Crystal  Symmetry  Case  Functional  Result
Cd2SnPbGe2P2As2  P1  +1.6% biaxial strain in the (100) plane  DFT (PBEsol)  average volume per atom 24 Å3/atom
CdSnAsSb  I2$_{1}$2$_{1}$2$_{1}$  -  r2SCAN meta-GGA  lattice parameter a 6.317 Å; lattice parameter b 6.385 Å; lattice constant c 12.52 Å; density 5.625 g/cm3; average nearest-neighbor distance 2.703 Å